Calculated properties

Q: What does optB88-vdW give for the SrAg3Ga(100) surface (space group I4mm, #107) (slab thickness = 9.4 Å) (remark: doubtful: it includes the strain energy of another functional's geometry)?
A: The surface energy is 0.81 J/m².

Task: estimate the r²SCAN result for the Ti2Fe3Sb2(11-20) surface (space group R3m, #160) (slab thickness = 8.3 Å).
Answer: surface energy 1.95 J/m²

Task: estimate the r²SCAN result for the CaTaIr(101) surface (space group P4/nmm, #129) (slab thickness = 11.2 Å).
Answer: surface energy 1.65 J/m²

Q: What does GGA-PBEsol give for the Au4Si(001) surface (space group C222_1, #20) (slab thickness = 11.7 Å)?
A: The surface energy is 0.92 J/m².

Task: estimate the GGA-PBEsol result for the Ca8PtIn2(001) surface (space group C2/m, #12) (slab thickness = 6.7 Å).
Answer: surface energy 0.70 J/m²

Q: What does r2SCAN+D4 give for the Hg3S2Se(11-20) surface (space group P3m1, #156) (slab thickness = 6.3 Å)?
A: The surface energy is 0.34 J/m².

Q: What does HSEsol give for the Au3O4(001) surface (space group P2_1/c, #14) (slab thickness = 8.1 Å) (remark: doubtful: it includes the strain energy of another functional's geometry)?
A: The surface energy is 1.42 J/m².

Task: estimate the vdW-DF-cx result for the K2CdSnS4(001) surface (space group I-42m, #121) (slab thickness = 16.8 Å) (remark: doubtful: it includes the strain energy of another functional's geometry).
Answer: surface energy 0.89 J/m²